First-principles data

At the transition-state theory on optB88-vdW//r²SCAN+rVV10 level, triethylaluminium adsorbed on a full inhibitor layer of aniline (bound by aniline → C6H6N* + ½ H2; 2.7 per nm²), less one molecule per cell, on bare W(110) (1.48 nm² cell, gas at 10 Pa) (remark: not checked against measurements; with estimated vibrations) shows a lg θeq for molecular adsorption at 250 °C, with no reactions considered of 0.0.
According to optB88-vdW//r²SCAN+rVV10, H2 adsorbed on amorphous SiO2 with 4.1 OH per nm², carrying the product of O-H* + CoCp2 → O-Co(C5H5)* + CpH (1.45 nm² cell) (remark: not checked against measurements; one patch of a glass that a learned potential made; the precursor's own reaction is doubtful; the slab has a lower form) has a molecular ΔE_ads (negative for binding) of -0.82 eV.
At the transition-state theory on rev-vdW-DF2//r²SCAN+rVV10 level, Hf(NO3)4 adsorbed on a full inhibitor layer of butanethiol (bound by BuSH + OH* → C4H9S* + H2O; 3.3 per nm²), less one molecule per cell, on amorphous HfO₂ with 6.7×10¹⁴ OH/cm² (1.19 nm² surface unit cell) (remark: not checked against measurements; one patch of a glass that a learned potential made; with estimated vibrations) shows an activation energy for molecular desorption from the Arrhenius equation at 250 °C of 1.37 eV, a log10 k_des (k_des in s⁻¹) for desorption of the intact molecule at 150 °C of 3.0, a log10 k_des (k_des in s⁻¹) for desorption of the intact molecule at 250 °C of 6.2 and a log10 k_des (k_des in s⁻¹) for desorption of the intact molecule at 350 °C of 8.3.
According to transition-state theory on r²SCAN+rVV10, the reaction HfCp(NMe2)3 → C11H22HfN3* + H* (by C-H scission; HfCp(NMe2)3 = (cyclopentadienyl)tris(dimethylamido)hafnium) on clean copper (100) surface (1.01 nm² slab cell, gas phase at 10 Pa) (remark: this method missed its lab check on sticking probabilities; assumes that the H is carried off; crowded by its periodic images; the adsorbed molecule has a nearly broken bond) has a log10 of the site-normalized net reaction rate in s⁻¹ at 150 °C, with competing channels neglected of -2.8, a log10 of the site-normalized net reaction rate in s⁻¹ at 250 °C, with competing channels neglected of -0.3, a log10 of the site-normalized net reaction rate in s⁻¹ at 350 °C, with competing channels neglected of 1.1 and a log10 of the site-normalized net reaction rate in s⁻¹ at 450 °C, with competing channels neglected of 0.5.
According to optB88-vdW//r²SCAN+rVV10, the reaction [C6H5N]H* + Hf(NMe2)4 → [C6H5N]Hf(NMe2)3* + HNMe2 (Hf(NMe2)4 = tetrakis(dimethylamido)hafnium) at a full inhibitor layer of aniline (bound by aniline → C6H6N* + ½ H2; 3.3 per nm²) on bare Ru(10-10) (0.92 nm² cell) (remark: not checked against measurements; its electronic state is in doubt; r2SCAN+rVV10's magnetism here may be an artefact) has a TS energy relative to separated reactants of 0.27 eV, an energy change of reaction from isolated reactants to adsorbed products of -0.34 eV and an overall reaction energy, separated reactants to separated products of -0.49 eV.
At the rev-vdW-DF2//r²SCAN+rVV10 level, the reaction [C2H6N]* + Ru(acac)2(CO)2 → [C2H6N]Ru(acac)2(CO)* + CO (Ru(acac)2(CO)2 = bis(acetylacetonato)dicarbonylruthenium) at a full inhibitor layer of bis(dimethylamino)dimethylsilane (bound by SiMe2(NMe2)2 → SiC4H12N* + C2H6N*; 1.1 per nm²) on pristine (100) surface of TiN (1.78 nm² surface unit cell) (remark: not checked against measurements; a structure isn't fully relaxed; from a constrained structure, not a true saddle; the true top may be higher) shows a TS energy relative to separated reactants of 1.72 eV and an activation barrier from the adsorbed state of 2.55 eV.